* Ge3SnSi4 [Cm]: OFR2 (remark: doubtful: it includes the strain energy of another functional's geometry) ΔH_f 0.0 eV/atom
* tetragonal Ta₅Fe [#123], (110) facet, 6.7 Å film: PBEsol workfunction 4.7 eV
* orthorhombic RuCo₃Si₈ [#69], neutral ruthenium-on-silicon antisite defect (Ru_Si), 24-atom cell, from the pure elements: PET-OMat-S (machine-learned potential) defect formation energy 0.8 eV
* tetragonal TiW₈ [#139], (110) facet, 6.7 Å film: r²SCAN surface energy 3.6 J/m2
* hexagonal ZrTa₂AlC₂ [#194], neutral oxygen interstitial defect (Oᵢ), 48-atom cell: r²SCAN+rVV10 (remark: doubtful: the average over energy may be far from the value at the Fermi level itself, and can even change the other way) density of states within about 0.4 eV of the Fermi energy 0.264 states/eV per atom
* orthorhombic SrAl [#63]: SCAN+rVV10 density of states within about 0.4 eV of the Fermi energy 0.693 states/eV per atom
* tetragonal HfZrAg [#123], (110) facet, 4.5 Å film: MS0 (remark: doubtful: it includes the strain energy of another functional's geometry) surface energy 1.8 J/m2
* tetragonal CaRhGa₃ [#107], (100) facet, 12.6 Å film: OFR2 (remark: doubtful: the cell's symmetry or starting geometry may have kept it from a lower structure) workfunction 3.6 eV
* trigonal HgPo [#152], (10-10) facet, 13.3 Å film: PBEsol electron affinity 4.3 eV
* orthorhombic TiCuAl₆ [#65], neutral titanium vacancy defect (Vac_Ti), 32-atom cell, from the pure elements: BEEF-vdW (remark: doubtful: it includes the strain energy of another functional's geometry) defect formation energy 2.4 eV
* ZrNb₂C₂, thin film exposing the (100) face, about 10 Å thick (on the ordered crystal's own axes), with Si for the outermost C: r²SCAN workfunction 4.6 eV
* monoclinic RbAgS₃ [#15]: PBEsol effective mass of electrons 0.41 m0
* tetragonal ZrWO₄ [#141], tantalum incorporated on the zirconium sublattice (Ta_Zr), 1 in 4: LDA density of states within about 0.4 eV of the Fermi energy 0.808 states/eV per atom
* Mn2Pt6Ni [Fmmm], (001) surface, 11.6 Å film: r²SCAN (remark: not the ground state) net magnetic moment μ 1.2 μB per atom
* monoclinic AgCNS [#15], boron incorporated on the carbon sublattice (B_C), 1 in 8: r²SCAN (remark: doubtful: it relaxed to a cell whose proportions differ from the given one's by over 8%) energy of substitution 0.6 eV
* monoclinic Ba₄CuAu₂Zn [#8]: HSE06 ΔH_f -0.4 eV/atom
* tetragonal CaSc₄Zn₅ [#123], (110) facet, 7.1 Å film: LDA calculated band gap 0.0 eV
* monoclinic Nb₃C₂ [#12]: HSE06 calculated band gap 0.0 eV
* tetragonal BeCdGe₂As₄ [#82], neutral lithium interstitial defect (Liᵢ), 32-atom cell, from the pure elements: SG4 (remark: doubtful: it includes the strain energy of another functional's geometry) defect formation energy -0.3 eV
* triclinic TiNb₄WC₄ [#2], magnesium incorporated on the titanium sublattice (Mg_Ti), 1 in 4: HSEsol density of states within about 0.4 eV of the Fermi energy 0.282 states/eV per atom
* orthorhombic Ni₂SnSb [#57], (100) facet, 7.9 Å film: mBEEF calculated band gap 0.0 eV
* rhombohedral Cr₂AlC [#160], (11-20) facet, 8.4 Å film: PET-OMat-S (machine-learned potential) surface energy 2.6 J/m2
* CaAuInGa [C2/m], (100) surface, 15.6 Å film: BEEF-vdW workfunction 3.4 eV
* cubic perovskite BaNbO₃, arsenic incorporated on the niobium sublattice (As_Nb), 1 in 7: OFR2 (remark: doubtful: it includes the strain energy of another functional's geometry) energy of substitution 5.0 eV